PET-OMat-S (machine-learned potential) gives CoGe₂LaNi (space group P4/nmm, No. 129) (m/n superlattice, m = 1, n = 1) an incompressibility of 103 GPa.
LDA gives CrMoN₂ (space group P3m1, No. 156) (m/n superlattice, m = 2, n = 2) an E_f of -0.9 eV atom⁻¹.
LAK predicts that a 2D form of MoS₂ (2L, parallel orientation, S eclipsing S) has a VBM depth below vacuum of 5.9 eV.
r2SCAN+rVV10 predicts that a 2D form of BiSbSeTe₂ (remark: doubtful: it includes the strain energy of another functional's geometry) has an E_f of -0.2 eV atom⁻¹.